Simulation summary

- Rb2ZnSi2O6 (C2221): r2SCAN n(Rb 4p) per atom summed over filled states 6.0, band center ε_4p − E_VBM of occupied Rb states -8.91 eV, n(Zn 3d) per atom summed over filled states 9.9, band center ε_3d − E_VBM of occupied Zn states -3.69 eV, n(Si 3p) per atom summed over filled states 0.9, band center ε_3p − E_VBM of occupied Si states -4.22 eV
- Sc-Fe-Ir compound Sc4FeIr3 (I4/mmm): r2SCAN n(Sc 3d) per atom summed over filled states 1.9, DOS-weighted average of E − EF over occupied Sc 3d states -2.52 eV, n(Fe 3d) per atom summed over filled states 6.8, DOS-weighted average of E − EF over occupied Fe 3d states -1.93 eV, n(Ir 5d) per atom summed over filled states 8.1, DOS-weighted average of E − EF over occupied Ir 5d states -2.94 eV
- CsCeScS5 (Cmcm): r2SCAN+rVV10 n(S 3p) per atom summed over filled states 4.6, band center ε_3p − E_VBM of occupied S states -2.18 eV
- Sc-Pd-Au-Ga compound ScPdAuGa (F-43m): r2SCAN n(Sc 3d) per atom summed over filled states 1.8, DOS-weighted average of E − EF over occupied Sc 3d states -2.82 eV, n(Pd 4d) per atom summed over filled states 9.3, DOS-weighted average of E − EF over occupied Pd 4d states -3.29 eV, n(Au 5d) per atom summed over filled states 9.5, DOS-weighted average of E − EF over occupied Au 5d states -5.46 eV
- Rb3TaPoSe3 (R3m): r2SCAN+rVV10 n(Rb 4p) per atom summed over filled states 6.0, band center ε_4p − E_VBM of occupied Rb states -10.53 eV, n(Ta 5d) per atom summed over filled states 3.7, n(Po 6p) per atom summed over filled states 4.9, band center ε_6p − E_VBM of occupied Po states -0.81 eV, n(Se 4p) per atom summed over filled states 4.8
- thallium tin sulfide (Tl4SnS3) (P4/ncc): r2SCAN+rVV10 n(Tl 6s) per atom summed over filled states 1.7, band center ε_6s − E_VBM of occupied Tl states -5.07 eV, n(Tl 6p) per atom summed over filled states 1.1, n(Sn 5s) per atom summed over filled states 1.7, band center ε_5s − E_VBM of occupied Sn states -5.83 eV, n(Sn 5p) per atom summed over filled states 1.7
- NbPd9Au2 (P4/mmm): r2SCAN n(Nb 4d) per atom summed over filled states 3.9, DOS-weighted average of E − EF over occupied Nb 4d states -3.40 eV, n(Pd 4d) per atom summed over filled states 9.3, DOS-weighted average of E − EF over occupied Pd 4d states -2.68 eV, n(Au 5d) per atom summed over filled states 9.7, DOS-weighted average of E − EF over occupied Au 5d states -4.07 eV
- CH3ClN4O4 (P21/c): r2SCAN+rVV10 n(Cl 3p) per atom summed over filled states 1.4, band center ε_3p − E_VBM of occupied Cl states -7.00 eV, n(O 2p) per atom summed over filled states 4.7, band center ε_2p − E_VBM of occupied O states -2.50 eV
- LiMgPdSn-type MnFeCoGe: r2SCAN n(Mn 3d) per atom summed over filled states 5.8, DOS-weighted average of E − EF over occupied Mn 3d states -2.43 eV, n(Fe 3d) per atom summed over filled states 7.1, DOS-weighted average of E − EF over occupied Fe 3d states -1.63 eV, n(Co 3d) per atom summed over filled states 8.0, DOS-weighted average of E − EF over occupied Co 3d states -1.94 eV
- La6YRh4 (P1): r2SCAN n(La 5d) per atom summed over filled states 2.2, DOS-weighted average of E − EF over occupied La 5d states -1.86 eV, n(La 4f) per atom summed over filled states 0.2, DOS-weighted average of E − EF over occupied La 4f states -1.95 eV, n(Y 4d) per atom summed over filled states 1.9, DOS-weighted average of E − EF over occupied Y 4d states -1.93 eV
- Sc-Cu-Zn compound ScCu4Zn8 (I4/mmm): r2SCAN n(Sc 3d) per atom summed over filled states 2.2, DOS-weighted average of E − EF over occupied Sc 3d states -1.68 eV, n(Cu 3d) per atom summed over filled states 9.8, DOS-weighted average of E − EF over occupied Cu 3d states -3.44 eV, n(Zn 3d) per atom summed over filled states 10, DOS-weighted average of E − EF over occupied Zn 3d states -7.59 eV
- sodium samarium telluride (NaSmTe2) (R-3m): r2SCAN+rVV10 n(Sm 5d) per atom summed over filled states 1.9, n(Te 5s) per atom summed over filled states 1.7, band center ε_5s − E_VBM of occupied Te states -10.17 eV, n(Te 5p) per atom summed over filled states 4.8, band center ε_5p − E_VBM of occupied Te states -1.73 eV
- potassium actinium scandium sulfide (K3Ac2ScS6) (C2/m): r2SCAN+rVV10 n(K 3p) per atom summed over filled states 6.0, band center ε_3p − E_VBM of occupied K states -12.58 eV, n(Sc 3d) per atom summed over filled states 1.5, n(Ac 6d) per atom summed over filled states 1.8, n(Ac 5f) per atom summed over filled states 0.5, band center ε_5f − E_VBM of occupied Ac states -1.91 eV
- strontium gallium hydride (SrGa2H2) (P-3m1): r2SCAN n(Ga 4s) per atom summed over filled states 1.1, DOS-weighted average of E − EF over occupied Ga 4s states -7.38 eV, n(Ga 4p) per atom summed over filled states 2.4, DOS-weighted average of E − EF over occupied Ga 4p states -3.45 eV, n(H 1s) per atom summed over filled states 1.2, DOS-weighted average of E − EF over occupied H 1s states -5.46 eV
- InSnSbSe (R3m): r2SCAN+rVV10 n(In 5s) per atom summed over filled states 1.2, DOS-weighted average of E − EF over occupied In 5s states -5.68 eV, n(In 5p) per atom summed over filled states 1.7, n(Sn 5s) per atom summed over filled states 1.8, DOS-weighted average of E − EF over occupied Sn 5s states -5.88 eV, n(Sn 5p) per atom summed over filled states 2.0
- rubidium potassium indium iodide (Rb2K3InI6) (C2/m): r2SCAN+rVV10 n(In 5p) per atom summed over filled states 0.9, n(I 5p) per atom summed over filled states 5.7, band center ε_5p − E_VBM of occupied I states -1.51 eV
- samarium platinum fluoride (SmPtF7) (P21/c): r2SCAN n(Sm 5d) per atom summed over filled states 0.9, band center ε_5d − E_VBM of occupied Sm states -3.88 eV, n(Pt 5d) per atom summed over filled states 7.3, band center ε_5d − E_VBM of occupied Pt states -3.18 eV, n(F 2p) per atom summed over filled states 5.5, band center ε_2p − E_VBM of occupied F states -3.29 eV
- zinc manganese nitride (ZnMn10N8) (C2/m): r2SCAN n(Zn 3d) per atom summed over filled states 9.9, DOS-weighted average of E − EF over occupied Zn 3d states -7.91 eV, n(Mn 3d) per atom summed over filled states 5.3, DOS-weighted average of E − EF over occupied Mn 3d states -3.71 eV, n(N 2p) per atom summed over filled states 4.4, DOS-weighted average of E − EF over occupied N 2p states -5.36 eV
- Ca3Rh3Ge8 (C2/m): r2SCAN n(Rh 4d) per atom summed over filled states 8.4, DOS-weighted average of E − EF over occupied Rh 4d states -3.03 eV, n(Ge 4s) per atom summed over filled states 1.5, DOS-weighted average of E − EF over occupied Ge 4s states -8.76 eV, n(Ge 4p) per atom summed over filled states 2.9, DOS-weighted average of E − EF over occupied Ge 4p states -3.62 eV
- thallium protactinium chloride (TlPaCl5) (C2/c): r2SCAN+rVV10 n(Tl 6s) per atom summed over filled states 2.0, band center ε_6s − E_VBM of occupied Tl states -5.08 eV, n(Tl 6p) per atom summed over filled states 0.6, n(Pa 6d) per atom summed over filled states 2.1, n(Pa 5f) per atom summed over filled states 1.8, band center ε_5f − E_VBM of occupied Pa states -1.53 eV
- Tm2Cu2In (P4/mbm): r2SCAN n(Tm 5d) per atom summed over filled states 2.2, DOS-weighted average of E − EF over occupied Tm 5d states -2.23 eV, n(Cu 3d) per atom summed over filled states 9.7, DOS-weighted average of E − EF over occupied Cu 3d states -3.44 eV, n(In 5s) per atom summed over filled states 1.2, DOS-weighted average of E − EF over occupied In 5s states -5.88 eV
- barium calcium arsenide (BaCa2As2) (P-3m1): r2SCAN+rVV10 n(Ba 5p) per atom summed over filled states 6.0, band center ε_5p − E_VBM of occupied Ba states -12.59 eV, n(As 4s) per atom summed over filled states 1.8, band center ε_4s − E_VBM of occupied As states -8.72 eV, n(As 4p) per atom summed over filled states 5.0, band center ε_4p − E_VBM of occupied As states -0.64 eV
- palladium copper telluride (Pd8Cu2Te) (C2/m): r2SCAN n(Pd 4d) per atom summed over filled states 9.4, DOS-weighted average of E − EF over occupied Pd 4d states -2.57 eV, n(Cu 3d) per atom summed over filled states 9.8, DOS-weighted average of E − EF over occupied Cu 3d states -2.00 eV, n(Te 5s) per atom summed over filled states 1.7, DOS-weighted average of E − EF over occupied Te 5s states -12.72 eV
- cesium rubidium potassium bromide (Cs2Rb3KBr6) (C2/m): r2SCAN+rVV10 n(Cs 5p) per atom summed over filled states 6.0, band center ε_5p − E_VBM of occupied Cs states -6.22 eV, n(Rb 4p) per atom summed over filled states 6.0, band center ε_4p − E_VBM of occupied Rb states -8.73 eV, n(K 3p) per atom summed over filled states 6.0, band center ε_3p − E_VBM of occupied K states -11.63 eV